First-principles data

With DFT-r2SCAN, we obtain for Hg$_{3}$V$_{2}$O$_{6}$ in P$\bar{1}$, triclinic a calculated density of 7.67 g cm⁻³ and an atomization energy per atom of 4.24 eV atom⁻¹.

With DFT-r2SCAN, we obtain for ScPt3Ga6 in P63/mcm a calculated density of 10.65 g cm⁻³, an E$_{hull}$ (compound itself excluded from the hull) of 176 meV/atom, an atomization energy per atom of 4.39 eV atom⁻¹ and a N(E$_{F}$) of 0.45 per eV per atom.

Calculations on CdGa$_{2}$O$_{4}$ spinel with DFT-r2SCAN yield a calculated density of 6.57 g cm⁻³, an E$_{hull}$ (compound itself excluded from the hull) of -12 meV/atom and an atomization energy per atom of 4.45 eV atom⁻¹. Experiment gives it a density of 6.62 g/cm³ (spinel, X-ray density).

Calculations on ZnGa2Ge2O8 in Cmce with DFT-r2SCAN yield a calculated density of 5.82 g cm⁻³, an E$_{hull}$ (compound itself excluded from the hull) of 71 meV/atom and an atomization energy per atom of 4.75 eV atom⁻¹.